{"compound": "SiGe₅N₈", "space_group": "No. 6", "system": "Ce dopant on a Ge site (site 3 of 5), 20% Ce substitution", "method": "PBEsol", "computed widest gap near the Fermi level [eV]": 1.299, "computed gap between filled and empty levels [eV]": 1.299}
{"compound": "BAlAs2", "space_group": "P-4m2", "method": "HSE06+D3(BJ)", "computed widest gap near the Fermi level [eV]": 1.340, "computed gap between filled and empty levels [eV]": 1.340}
{"compound": "Sc2H3P3O9", "space_group": "P63/m", "system": "neutral H vacancy, 34-atom cell", "method": "AM05", "computed widest gap near the Fermi level [eV]": 1.811, "computed gap between filled and empty levels [eV]": 1.322}
{"compound": "KFeSe2", "space_group": "C2/c", "system": "V_Fe× defect, 32-atom cell", "method": "r²SCAN", "computed widest gap near the Fermi level [eV]": 0.262, "computed gap between filled and empty levels [eV]": 0.259}